Simulation summary

Q: What does optB88-vdW//r2SCAN+rVV10 give for the reaction OH* + OctPO3H2 → C8H18O3P* + H2O (OctPO3H2 = octylphosphonic acid) on amorphous SiO2 surface with an OH density of 4.1 nm⁻² (lateral cell area: 2.90 nm²) (remark: r2SCAN+rVV10 missed its lab check on barriers; one patch of a glass that a learned potential made; the slab has a lower form)?
A: The energy barrier with respect to the adsorbed state is 1.12 eV and the ΔETS (vs. separated reactants) is -0.91 eV.

Q: What does r2SCAN+rVV10 give for the etch step *AlBr2 + *Br → AlBr3(g) (the Al is an adatom, and takes Br from the terrace) on RuAl(110) with 4.0 Br per nm² on its terrace (1.00 nm² cell) (remark: not checked against measurements; r2SCAN+rVV10's magnetism here may be an artefact)?
A: The activation energy Ea is 0.09 eV and the overall activation barrier including product desorption (maximum energy increase from any state to a subsequent one) is 2.90 eV.

Task: estimate the r2SCAN+rVV10 result for the reaction Ge2H6(g) → GeH3* + GeH3* (dissociative adsorption; the two halves go to facing atoms of two dimer rows) at whichever two nearby dimer atoms give the lowest path (bare Si and bare Si) on 2×1-reconstructed clean Si(001) (2.36 nm² slab cell) (remark: this method missed its lab check on barriers; a state with two lone dangling bonds may have a lower, spin-polarized form).
Answer: activation energy with respect to the adsorbed reactant 0.62 eV, relative energy of the transition state (zero = separated reactants) -0.09 eV, reverse activation energy 2.18 eV and ΔE‡_overall, largest rise from any state to a subsequent one 0.62 eV

Task: estimate the r2SCAN+rVV10 result for the reaction SiH2(g) → SiH2* (addition to dangling bonds; the Si atom bridges the two sites) at the two atoms of one dimer (bare Ge and bare Ge) on otherwise Cl-passivated Si(001)-2×1 surface (2.36 nm² slab cell) (remark: this method missed its lab check on barriers; no saddle was found).
Answer: barrier height with respect to the start of the path 0.00 eV

Q: What does r2SCAN+rVV10 give for the reaction O-H* + Ru(cymene)(chd) → O-Ru(cymene)(chd·H)* (Ru(cymene)(chd) = (1,3-cyclohexadiene)(p-cymene)ruthenium) on amorphous Al2O3 with 7.2 OH per nm² (1.11 nm² cell) (remark: this method missed its lab check on barriers; a lower path may exist; crowded by its periodic images; includes a surface proton's move; one patch of a glass that a learned potential made; the saddle may be that of another motion; the slab has a lower form)?
A: The energy barrier with respect to the adsorbed state is 1.03 eV.

Q: What does optB88-vdW//r2SCAN+rVV10 give for the reaction C8H17S* → C8H17* + S* at a full inhibitor layer of 1-octanethiol (bound by OctSH → C8H17S* + ½ H2; 6.1 per nm²) on bare Cu(111) (1.48 nm² cell) (remark: r2SCAN+rVV10 missed its lab check on layers' densities and losses)?
A: The activation energy barrier is 1.40 eV.

Q: What does HSE06-D3(BJ)//r2SCAN+rVV10 give for the reaction N-SiH2I* + NH3 → N-SiH2(NH2)* + HI (co-reactant's ligand exchange; following N-H* + SiH2I2 → N-SiH2I* + HI; the grafted Si is bonded to one NH of the surface) on β-Si3N4(0001) substrate with reactive-site densities of 6.0 NH2/nm² and 6.0 NH/nm² (1.50 nm² slab cell) (remark: r2SCAN+rVV10 missed its lab check on barriers)?
A: The activation energy with respect to the adsorbed reactant is 0.41 eV, the relative energy of the transition state (zero = separated reactants) is 0.07 eV, the energy barrier of the reverse surface reaction, from adsorbed products is 0.67 eV and the effective energy barrier including the desorption step (largest climb from any state to any later state) is 1.21 eV.

Task: estimate the ωB97M-V//r2SCAN+rVV10 result for the reaction O-H* + Si(nPr)(OMe)3 → O-Si(nPr)(OMe)2* + MeOH (first ligand exchange) on hydroxylated monoclinic HfO2(-111) with 2.3×10¹⁴ cm⁻² terminal and 2.3×10¹⁴ cm⁻² bridging OH groups (1.31 nm² slab cell) (remark: r2SCAN+rVV10 missed its lab check on barriers; a lower path may exist).
Answer: activation energy with respect to the adsorbed reactant 0.81 eV, relative energy of the transition state (zero = separated reactants) -1.52 eV, energy barrier of the reverse surface reaction, from adsorbed products 1.49 eV and effective energy barrier including the desorption step (largest climb from any state to any later state) 1.22 eV

Q: What does ωB97M-V//r2SCAN+rVV10 give for the reaction SiH4(g) → SiH3* + H* (dissociative adsorption; SiH3 goes to the C atom and H to the Si atom) at an atom of a step's edge and a top atom bonded to it (bare Si and bare C) on 4H-SiC(000-1) with bilayer-height steps and H termination away from the reaction site (2.62 nm² slab cell) (remark: r2SCAN+rVV10 missed its lab check on barriers)?
A: The activation energy with respect to the adsorbed reactant is 0.20 eV, the relative energy of the transition state (zero = separated reactants) is -0.20 eV, the reverse activation energy is 3.06 eV and the ΔE‡_overall, largest rise from any state to a subsequent one is 0.20 eV.

Q: What does r2SCAN+rVV10 give for the reaction SiCl4 → SiCl3* + Cl* on amorphous Si2N2O slab bearing NH2 (1.7 nm⁻²), OH (3.4 nm⁻²) and NH (3.4 nm⁻²) (lateral cell area: 1.18 nm²) (remark: this method missed its lab check on barriers; its edge-sharing tetrahedra may be unusually reactive; one patch of a glass that a learned potential made; the slab has a lower form)?
A: The energy barrier with respect to the adsorbed state is 0.63 eV and the ΔETS (vs. separated reactants) is 0.18 eV.

Q: What does r2SCAN+rVV10 give for the etch step *AlF + *NH + HF(g) → *AlF-F + *NH-H (HF splitting its H-F bond over AlF and NH) on F/H-terminated AlN(10-10) (one F per surface Al, one H per surface N) (periodic slab with a lateral area of 0.93 nm²) (remark: not checked against measurements)?
A: The reaction barrier measured from the adsorbed initial state is 1.69 eV, the transition state energy ETS referenced to the free reactants is 1.12 eV and the reverse activation energy is 0.27 eV.

Q: What does RPBE//r2SCAN+rVV10 give for the reaction Hf(OiPr)4 → Hf(OiPr)3* + OiPr* (Hf(OiPr)4 = tetraisopropoxohafnium) on bare TiN(100) (1.78 nm² cell) (remark: r2SCAN+rVV10 missed its lab check on barriers)?
A: The energy barrier with respect to the adsorbed state is 1.83 eV and the ΔETS (vs. separated reactants) is 2.19 eV.